Calculated properties

Formula; Space group; Case; Functional; Workfunction [eV]
Y3Ca; -; slab cut parallel to the (0001) plane, approximately 11 Å in thickness, {0001}-oriented in the parent hexagonal frame, magnesium in place of the outermost calcium; SG4; 3.17
(110) orthorhombic AuMg2Sr surface; Cmcm, no. 63; slab thickness = 8.2 Å; HSE06; 3.47